Computed values

| crystal | system | functional | remark | result |
|---|---|---|---|---|
| a-SiO₂ (4.1 OH/nm²) | HfCl4 adsorbed on a full inhibitor layer of (dimethylamino)dimethyl(octyl)silane (bound by SiMe2(nOct)(NMe2) + H* → SiC10H23* + C2H7N; 2.8 per nm²), 1.45 nm² cell, gas at 10 Pa | transition-state theory on HSE06-D3(BJ)//r²SCAN+rVV10 | not checked against measurements; one patch of a glass that a learned potential made; the slab has a lower form; with estimated vibrations | log10 θeq of the intact molecule at 250 °C, neglecting reactions -5.9 |
| bare Cu(111) surface | reaction HfCp2Me2 → HfC11H13* + CH3* (HfCp2Me2 = bis(cyclopentadienyl)dimethylhafnium) at a full inhibitor layer of 3-hexyne (bound by hexyne → C6H9* + ½ H2; 2.7 per nm²), 1.48 nm² cell | r²SCAN+rVV10 | a surface atom is drawn up, over an unknown barrier; an unconfirmed saddle | reacting Hf–C bond distance at the saddle point 3.36 Å; reacting Hf–Cu bond distance at the saddle point 2.53 Å; reacting C–Cu bond distance at the saddle point 2.09 Å |
| amorphous Si3N4 with 4.3 NH2 and 4.3 NH per nm² | bis(1-dimethylamino-2-propoxo)nickel adsorbed, 2.33 nm² cell | transition-state theory on rev-vdW-DF2//r²SCAN+rVV10 | not checked against measurements; a lower, reacted state exists; one patch of a glass that a learned potential made; the slab has a lower form | Arrhenius E_des for intact molecular desorption at 250 °C 0.94 eV; log10 k_des (k_des in s⁻¹) for desorption of the intact molecule at 150 °C 7.5; log10 k_des (k_des in s⁻¹) for desorption of the intact molecule at 250 °C 9.7; log10 k_des (k_des in s⁻¹) for desorption of the intact molecule at 350 °C 11.1; log10 k_des (k_des in s⁻¹) for desorption of the intact molecule at 450 °C 12.1 |
| bare Pt(111) surface | tetraisopropoxohafnium adsorbed, 1.67 nm² cell, gas at 10 Pa | transition-state theory on rev-vdW-DF2//r²SCAN+rVV10 | this method missed its lab check on desorption; its electronic state is in doubt | log10 θeq of the intact molecule at 250 °C, neglecting reactions 0.0 |
| bare Ru(0001) surface | reaction HfCp2Me2 → Hf(C5H5)Me2* + C5H5* (HfCp2Me2 = bis(cyclopentadienyl)dimethylhafnium) at a full inhibitor layer of bis(dimethylamino)dimethylsilane (bound by SiMe2(NMe2)2 → SiC6H17N2* + ½ H2; 1.9 per nm²), less one molecule per cell,, 1.57 nm² cell | r²SCAN+rVV10 | an unconfirmed saddle | QTAIM charge of the reacting Ru atom at the transition state 0.04 e; QTAIM charge of the reacting Hf atom at the transition state 1.91 e |
| a-Al₂O₃ (7.2 OH/nm²) | reaction [C6H6N]* + WOCl4 → Cl* + [C6H6N]WOCl3 at a full inhibitor layer of aniline (bound by aniline + OH* → C6H6N* + H2O; 4.5 per nm²), 1.11 nm² cell | optB88-vdW//r²SCAN+rVV10 | not checked against measurements; one patch of a glass that a learned potential made; the slab has a lower form | overall reaction energy, separated reactants to separated products -0.04 eV |
| bare W(110) | H2 adsorbed on a full inhibitor layer of HCOOH (bound by HCOOH → CHO2* + ½ H2; 7.4 per nm²), 1.48 nm² cell | r²SCAN+rVV10 | - | d(H_ads–O_surf), shortest 2.66 Å; net charge of the adsorbed molecule by Bader charge analysis 0.00 e |
| bare Mo(110) | reaction Ta(NtBu)(NMe2)3 → Ta(NtBu)(NMe2)2* + NMe2* (Ta(NtBu)(NMe2)3 = (tert-butylimido)tris(dimethylamido)tantalum) at a full inhibitor layer of butanethiol (bound by BuSH → C4H9S* + ½ H2; 5.9 per nm²), less one molecule per cell,, 1.54 nm² cell, gas at 10 Pa | transition-state theory on r²SCAN+rVV10 | not checked against measurements; from a constrained structure, not a true saddle; its electronic state is in doubt; the final products' energy is unknown; the inhibitors move aside, over an unknown barrier; with estimated vibrations | log10 of net reaction events per site per second at 150 °C, disregarding competing reactions -70.6; log10 of net reaction events per site per second at 250 °C, disregarding competing reactions -58.3; log10 of net reaction events per site per second at 350 °C, disregarding competing reactions -49.9 |
| clean (100)-oriented TiN surface | reaction [C8H17S]* + Ru(EtCp)2 → EtCp* + [C8H17S]Ru(EtCp) (Ru(EtCp)2 = bis(ethylcyclopentadienyl)ruthenium) at a full inhibitor layer of 1-octanethiol (bound by OctSH → C8H17S* + ½ H2; 5.6 per nm²), 1.78 nm² cell, gas at 10 Pa | transition-state theory on rev-vdW-DF2//r²SCAN+rVV10 | not checked against measurements; from a constrained structure, not a true saddle; its electronic state is in doubt; with estimated vibrations | decadic logarithm of the rate coefficient in s⁻¹ for reaction out of the adsorbed state at 250 °C -114.8 |
| bare cubic TaN(100), distorted | bis(ethylbenzene)molybdenum adsorbed, 1.54 nm² cell | transition-state theory on r²SCAN+rVV10 | not checked against measurements; a structure isn't fully relaxed; the adsorbed molecule has a nearly broken bond; the ideal slab's distortion is peculiar to this cell | Arrhenius E_des for intact molecular desorption at 250 °C 1.62 eV; log₁₀ of the Arrhenius prefactor for desorption of the intact molecule, in s⁻¹, at 250 °C 19.1; log10 k_des (k_des in s⁻¹) for desorption of the intact molecule at 150 °C -0.2; log10 k_des (k_des in s⁻¹) for desorption of the intact molecule at 250 °C 3.6; log10 k_des (k_des in s⁻¹) for desorption of the intact molecule at 350 °C 6.0; log10 k_des (k_des in s⁻¹) for desorption of the intact molecule at 450 °C 7.8 |
| (0001)-oriented AlN (uppermost Al sites ¾ NH₂, ¼ NH₃) with N-bound MoOCl₃ left by HCl elimination between MoOCl₄ and a surface N-H group | reaction MoOCl3* + H2 → MoHOCl2* + HCl, 1.00 nm² cell, gas at 10 Pa | transition-state theory on optB88-vdW//r²SCAN+rVV10 | not checked against measurements; the polar slab has an unscreened field; the precursor's own reaction is doubtful | log10 of net reaction events per site per second at 150 °C, disregarding competing reactions -7.3; log10 of net reaction events per site per second at 250 °C, disregarding competing reactions -5.4; log10 of net reaction events per site per second at 350 °C, disregarding competing reactions -4.0; log10 of net reaction events per site per second at 450 °C, disregarding competing reactions -3.0 |
| a-HfO₂ (6.7 OH/nm²) | reaction O-H* + HfCl4 → O-HfCl3* + HCl at a full inhibitor layer of butyltrihydroxysilane (bound by Si(nBu)(OH)3 + OH* → SiC4H11O3* + H2O; 4.2 per nm²), 1.19 nm² cell, gas at 10 Pa | transition-state theory on r²SCAN+rVV10 | not checked against measurements; an unconfirmed saddle; one patch of a glass that a learned potential made; other bonds change too; the reference layer relaxed to a lower form; with estimated vibrations | log10 of net reaction events per site per second at 150 °C, disregarding competing reactions -6.9; log10 of net reaction events per site per second at 250 °C, disregarding competing reactions -5.8; log10 of net reaction events per site per second at 350 °C, disregarding competing reactions -5.1 |
| H-terminated Si(110) (one H per top-layer Si atom) | reaction Si-H* + Hf(MeCp)2Me(OMe) → Si-Hf(MeCp)2(OMe)* + CH4 (Hf(MeCp)2Me(OMe) = methoxo(methyl)bis(methylcyclopentadienyl)hafnium), 1.25 nm² cell, gas at 10 Pa | transition-state theory on optB88-vdW//r²SCAN+rVV10 | r2SCAN+rVV10 missed its lab check on sticking probabilities | Arrhenius activation energy Ea with the adsorbed state as initial state, T = 250 °C 1.51 eV; decadic logarithm of the rate coefficient in s⁻¹ for reaction out of the adsorbed state at 250 °C -2.7; log10 kr (reverse reaction, kr in s⁻¹) at 250 °C -3.4; log10 of the reactive sticking coefficient at 250 °C -14.0 |
| (3 OH + 1 H₂O) per 4 top Ga atoms on GaN(0001) | reaction O-H* + MoO2Cl2 → O-MoO2Cl* + HCl, 1.05 nm² cell, gas at 10 Pa | transition-state theory on rev-vdW-DF2//r²SCAN+rVV10 | this method missed its lab check on sticking probabilities; a lower path may exist; includes a rearrangement of the surface; other bonds change too; the polar slab has an unscreened field; the slab has a lower form | Arrhenius activation energy Ea with the adsorbed state as initial state, T = 250 °C 0.90 eV; decadic logarithm of the rate coefficient in s⁻¹ for reaction out of the adsorbed state at 250 °C 4.0 |
| amorphous WO₃ slab with a surface OH density of 4.1 per nm², modeling the native oxide on tungsten | reaction O-[C6H11]* + MoO2Cl2 → O-MoOCl2(O[C6H11])* at a full inhibitor layer of 3-hexyne (bound by hexyne + H* → C6H11*; 2.7 per nm²), less one molecule per cell,, 1.46 nm² cell, gas at 10 Pa | transition-state theory on r²SCAN+rVV10 | not checked against measurements; one patch of a glass that a learned potential made; the product can fall back, so it assumes a further step that takes 1 s; with estimated vibrations | log10 of net reaction events per site per second at 250 °C, disregarding competing reactions -12.8; log10 of net reaction events per site per second at 400 °C, disregarding competing reactions -10.9; log10 of net reaction events per site per second at 550 °C, disregarding competing reactions -11.4 |